Simulation summary

Task: estimate the HSE06 result for a (100)-oriented surface of LaYBC₂ (I4mm) (slab thickness = 11.2 Å).
Answer: density of states within about 0.2 eV of the Fermi level 0.337 states/eV per atom

Task: estimate the vdW-DF2 result for a (112̄0)-oriented surface of CoNiCuAl₂ (P3m1) (slab thickness = 5.9 Å).
Answer: density of states within about 0.2 eV of the Fermi level 0.796 states/eV per atom

Task: estimate the OFR2 result for Ti₆Ni₂N (C2/m).
Answer: density of states within about 0.2 eV of the Fermi level 0.840 states/eV per atom

Q: What does PBEsol give for a (110)-oriented film of Fe₄IrAl₅ (ca. 8 Å thick, outermost aluminum exchanged for gallium)?
A: The density of states within about 0.2 eV of the Fermi level is 0.807 states/eV per atom, the spin polarisation near the Fermi level is -50.67 % and the largest spin moment on one atom is 2.088 μB.

Q: What does HISS give for a (100)-oriented film of YCu₂Si₂ (ca. 8 Å thick, outermost copper exchanged for nickel)?
A: The density of states within about 0.2 eV of the Fermi level is 0.516 states/eV per atom.

Q: What does PBEsol give for a (100)-oriented surface of Ca₂In₂Bi₃ (C2/m) (slab thickness = 8.1 Å)?
A: The density of states within about 0.2 eV of the Fermi level is 0.633 states/eV per atom.

Task: estimate the HSE06 result for a (110)-oriented surface of ScIrBi (F4̄3m) (slab thickness = 11.3 Å).
Answer: density of states within about 0.2 eV of the Fermi level 0.461 states/eV per atom

Task: estimate the r2SCAN result for the (110) surface of V3PdCu (I4mm) (4.2 Å film).
Answer: density of states within about 0.2 eV of the Fermi level 0.998 states/eV per atom

Q: What does r2SCAN give for MnFe₂ (Fmmm)?
A: The density of states within about 0.2 eV of the Fermi level is 0.787 states/eV per atom, the mean Fermi velocity is 3.603 10⁵ m/s, the spin polarisation near the Fermi level is 48.82 % and the largest spin moment on one atom is 2.412 μB.

Task: estimate the PBEsol result for the (001) surface of Pd2Au (C2/c) (11.6 Å film).
Answer: density of states within about 0.2 eV of the Fermi level 1.738 states/eV per atom

Task: estimate the PBEsol result for Sc₄SbTe₃ (I4/mmm).
Answer: density of states within about 0.2 eV of the Fermi level 0.629 states/eV per atom, shear modulus (Hill average) 34.29 GPa, Young's modulus (Hill average) 88.51 GPa, elastic constant C11 174.2 GPa, elastic constant C12 21.19 GPa and elastic constant C13 19.69 GPa

Q: What does r2SCAN give for a (001)-oriented surface of RuRh₅Al₆ (Immm) (slab thickness = 12.6 Å)?
A: The density of states within about 0.2 eV of the Fermi level is 0.332 states/eV per atom.